Calculated properties

[PBE] NiCu (P-6m2, hexagonal): ⟨vF⟩ = 3.303 10⁵ m/s
[r2SCAN] Cu2In (P-3m1, trigonal), on the lattice of AgCu2 (remark: doubtful): ⟨vF⟩ = 9.686 10⁵ m/s
[PBE] SnSb (P4/mmm), +0.75% uniaxial strain along [110] (remark: doubtful): ⟨vF⟩ = 11.38 10⁵ m/s
[PBEsol] CoFe (R-3m): ⟨vF⟩ = 2.672 10⁵ m/s, largest on-site spin moment = 2.258 Bohr magnetons; vs experiment: CoFe (CuZn type, Pm-3m): ordered moment 3 μB (for Fe, ordered state)
[LDA] InGaNSb (R3m, rhombohedral) (remark: doubtful): ⟨vF⟩ = 10.05 10⁵ m/s
[PW91] AgMo (P2_1/m, monoclinic) (remark: doubtful): ⟨vF⟩ = 4.708 10⁵ m/s
[rSCAN] Al3Cu (Pm-3m, cubic) (remark: doubtful): ⟨vF⟩ = 13.41 10⁵ m/s
[LDA] NiCoMo2 (Pmmm, orthorhombic), on the lattice of Fe2CoNi (remark: doubtful): ⟨vF⟩ = 3.873 10⁵ m/s
[PBE] Al3Ni (R-3m, rhombohedral), +0.75% biaxial strain in the (0001) plane (remark: doubtful): ⟨vF⟩ = 6.511 10⁵ m/s
[LDA] FeNi3 (Fm-3m, cubic): ⟨vF⟩ = 2.405 10⁵ m/s, largest on-site spin moment = 2.745 Bohr magnetons; vs experiment: Fe0.25Ni0.75 (Pm-3m): ordered moment 3.1 μB (single crystal, for Fe, 300 K, atomically ordered, neutron scattering)
[PBE] YLa (R-3m, rhombohedral): ⟨vF⟩ = 3.348 10⁵ m/s
[PBE] ordered Zr0.5Ti0.5N (P-6m2, hexagonal), started as P-6m2 (remark: doubtful): ⟨vF⟩ = 4.100 10⁵ m/s
[PBEsol] Pb3Mg (Pm-3m, cubic), on the lattice of MgIn3 (remark: doubtful): ⟨vF⟩ = 7.941 10⁵ m/s
[LDA] Ag3In (P-3m1), +2.4% biaxial strain in the (0001) plane (remark: doubtful): ⟨vF⟩ = 10.99 10⁵ m/s, total energy per atom referenced to zero strain = 11.58 meV atom⁻¹
[r2SCAN] PdSr (Cmcm, orthorhombic): ⟨vF⟩ = 3.373 10⁵ m/s
[MS2] BiAg2Li (Fm-3m, cubic): ⟨vF⟩ = 8.240 10⁵ m/s